Calculated properties

## cubic Co7Ge8Nb8 (F-43m)
r²SCAN results
bulk modulus: 186 GPa